Computed values

With DFT-PBEsol, we obtain for intermetallic Mg2Pt (#140) a phonon-limited resistivity at 300 K along the best direction of 7.06 μΩ cm, a ratio of the highest to the lowest resistivity by direction of 1.74, a phonon-limited resistivity at 77 K by Ziman's formula of 1.26 μΩ cm, a rise of the phonon-limited resistivity with temperature at 300 K of 0.37 % per K, a Drude lifetime of the electrons at 300 K of 24.8 fs and a plasma energy in PBEsol of 4.90 eV. With DFT-PBEsol, we obtain for platinum indium antimonide (Pt2InSb) (#187) a phonon-limited resistivity at 300 K along the best direction of 7.75 μΩ cm, a ratio of the highest to the lowest resistivity by direction of 3.08, a phonon-limited resistivity at 77 K by Ziman's formula of 2.07 μΩ cm, a rise of the phonon-limited resistivity with temperature at 300 K of 0.34 % per K, a Drude lifetime of the electrons at 300 K of 11.5 fs and a plasma energy in PBEsol of 6.52 eV. Calculations on FeRh2Zn (Fm-3m) with DFT-PBEsol yield a phonon-limited resistivity at 300 K along the best direction of 7.80 μΩ cm, a mean spin polarisation of a current that phonons alone scatter of 48 %, a size of the mean spin polarisation of a current that phonons alone scatter of 48 % and a largest spin polarisation along any direction of a current that phonons alone scatter of 48 %. With DFT-PBEsol, we obtain for intermetallic NbPtAu (#44) a phonon-limited resistivity at 300 K along the best direction of 15.39 μΩ cm, a ratio of the highest to the lowest resistivity by direction of 2.61, a phonon-limited resistivity at 77 K by Ziman's formula of 3.57 μΩ cm, a rise of the phonon-limited resistivity with temperature at 300 K of 0.36 % per K, a Drude lifetime of the electrons at 300 K of 8.5 fs and a plasma energy in PBEsol of 5.11 eV. With DFT-r2SCAN, we obtain for ThIrSi2 (Cmcm) a phonon-limited resistivity at 300 K along the best direction of 17.03 μΩ cm, a ratio of the highest to the lowest resistivity by direction of 2.85, a phonon-limited resistivity at 77 K by Ziman's formula in r2SCAN of 3.43 μΩ cm, a rise of the phonon-limited resistivity with temperature at 300 K in r2SCAN of 0.377 % per K, a Drude lifetime of the electrons at 300 K in r2SCAN of 11.2 fs and a plasma energy in r2SCAN of 4.33 eV. Calculations on potassium hydride (K4H) (#164) with DFT-r2SCAN yield a phonon-limited resistivity at 300 K along the best direction of 7.56 μΩ cm, a ratio of the highest to the lowest resistivity by direction of 37.48, a phonon-limited resistivity at 77 K by Ziman's formula in r2SCAN of 1.39 μΩ cm, a rise of the phonon-limited resistivity with temperature at 300 K in r2SCAN of 0.43 % per K, a Drude lifetime of the electrons at 300 K in r2SCAN of 45.2 fs and a plasma energy in r2SCAN of 3.11 eV. Calculations on scandium hafnium nitride (Sc2HfN) (#194) with DFT-PBEsol yield a phonon-limited resistivity at 300 K along the best direction of 101.73 μΩ cm, a ratio of the highest to the lowest resistivity by direction of 1.56, a phonon-limited resistivity at 77 K by Ziman's formula of 19.54 μΩ cm, a rise of the phonon-limited resistivity with temperature at 300 K of 0.37 % per K, a Drude lifetime of the electrons at 300 K of 6.8 fs and a plasma energy in PBEsol of 2.50 eV. Calculations on intermetallic Co2MnSn (#225) with DFT-PBEsol yield a phonon-limited resistivity at 300 K along the best direction of 8.07 μΩ cm, a mean spin polarisation of a current that phonons alone scatter of 75 %, a size of the mean spin polarisation of a current that phonons alone scatter of 75 % and a largest spin polarisation along any direction of a current that phonons alone scatter of 75 %. Calculations on lanthanum rhodium boride (LaRh2B2) (#139) with DFT-PBEsol yield a phonon-limited resistivity at 300 K along the best direction of 12.45 μΩ cm, a ratio of the highest to the lowest resistivity by direction of 1.97 and a resistivity at 300 K of a square wire 8 nm wide of 22.0 μΩ cm. Calculations on intermetallic BaSn3 (#194) with DFT-PBEsol yield a phonon-limited resistivity at 300 K along the best direction of 14.13 μΩ cm, a ratio of the highest to the lowest resistivity by direction of 5.70, a phonon-limited resistivity at 77 K by Ziman's formula of 6.97 μΩ cm, a rise of the phonon-limited resistivity with temperature at 300 K of 0.34 % per K, a Drude lifetime of the electrons at 300 K of 5.9 fs and a plasma energy in PBEsol of 5.16 eV. With DFT-r2SCAN, we obtain for intermetallic NiCu2Zn (#123) a phonon-limited resistivity at 300 K along the best direction of 3.29 μΩ cm, a ratio of the highest to the lowest resistivity by direction of 2.22, a phonon-limited resistivity at 77 K by Ziman's formula in r2SCAN of 0.59 μΩ cm, a rise of the phonon-limited resistivity with temperature at 300 K in r2SCAN of 0.36 % per K, a Drude lifetime of the electrons at 300 K in r2SCAN of 34.2 fs and a plasma energy in r2SCAN of 5.96 eV. With DFT-PBEsol, we obtain for lutetium manganese cobalt boride (LuMnCoB2) (#119) a phonon-limited resistivity at 300 K along the best direction of 23.03 μΩ cm, a mean spin polarisation of a current that phonons alone scatter of 40 %, a size of the mean spin polarisation of a current that phonons alone scatter of 40 % and a largest spin polarisation along any direction of a current that phonons alone scatter of 78 %.